Computed values

With r2SCAN+rVV10, we obtain for monoclinic (P21/c) HfO2 with Ce on 12.5% of the cation sites (clamped to the polar phase's (111) plane at +2% biaxial strain, in its own lowest orientation, one quasi-random Hf28Ce4O64 cell) a mean Born effective charge of Ce of 5.58 e, a mean Born effective charge of Hf of 5.22 e and a mean Born effective charge of O of -2.63 e. Calculations on Sb in place of one N atom in the top plane of the TiN(100) surface (Sb relaxes off the site) with BEEF-vdW on rescaled rev-vdW-DF2 geometries (remark: the same calculation in rev-vdW-DF2 missed its lab check on pure metals; reference state: run without spin, though it may be magnetic) yield a segregation energy (from the like site 4.3 Å deep, negative if this site is favored) of -9.59 eV. With DFT-r2SCAN, we obtain for Al_Zn + H near the interface of amorphous Al$_{2}$O$_{3}$ on amorphous InGaZn$_{4}$O$_{7}$ (0.1 Å deep in a-InGaZn$_{4}$O$_{7}$, measured from interface 1) (remark: one site in one model; the passivant doesn't stay bonded at the defect; its depth differs with its charge; not checked against measurements) a binding energy (positive if bound) relative to a free H atom (Fermi level at the VBM of amorphous InGaZn4O7) of 4.18 eV, a binding energy (positive if bound) relative to a free H atom (Fermi level at mid-gap of amorphous InGaZn4O7) of 3.52 eV and a binding energy (positive if bound) relative to a free H atom (Fermi level at the CBM of amorphous InGaZn4O7) of 2.86 eV. Calculations on the reaction Rh(acac)* → Rh* + acac* on Rh(111) (acac: acetylacetonate) with r2SCAN+rVV10//rev-vdW-DF2 (remark: the same calculation in rev-vdW-DF2 missed its lab check; the saddle has no imaginary mode on a rigid slab; the slab's lower magnetic state isn't used) yield an activation barrier from the adsorbed reactant of 0.44 eV. With LAK ΔSCF on r2SCAN geometries, we obtain for an O atom (neighbours In at 2.04 Å (which has 5 O), In at 2.13 Å (6 O), In at 2.14 Å (6 O), Ga at 2.34 Å (4 O); 2.54 Å from the defect) at an O vacancy holding two H (charge 0; as two H on metals; the missing O was bonded to 1 In and 2 Ga; nearest metals Ga at 1.9 Å, Ga at 2.0 Å, In at 2.3 Å, In at 3.2 Å and Ga at 3.2 Å) in amorphous indium gallium oxide with an atomic In:Ga ratio of 3:1 (remark: not checked against measurements; a learned potential made the glass) a core-level O 1s binding-energy shift (relative to its element's mean in the defect-free film) of -0.14 eV. With r2SCAN with spin–orbit coupling, we obtain for Li2PtIn [F-43m] (r2SCAN structure) a product ρλ of resistivity and mean free path (constant mean free path) of 9.71 ×10⁻¹⁶ Ω m². Calculations on migration of the zinc interstitial in 4H-SiC (path: the lowest for long-range travel within one plane, charge +2) with DFT-r2SCAN (remark: not checked against measurements) yield a lowest principal value of the saddle's elastic dipole less the ground state's orientation average (positive if it expands the crystal) of -6.1 eV, a middle principal value of the saddle's elastic dipole less the ground state's orientation average (positive if it expands the crystal) of -1.6 eV and a highest principal value of the saddle's elastic dipole less the ground state's orientation average (positive if it expands the crystal) of 12.4 eV. With DFT-HSE06, we obtain for a Si dangling bond (backed by three Si, a model of the Pb1 centre) with added Cl near the interface of Si$_{4}$O$_{5}$N$_{2}$ on Si(001) (1.1 Å deep in Si, measured from interface 2) (remark: one site in one model; shallow levels aren't counted; a lower structure may be missing) a stable charge across the gap of Si of 0.00 e.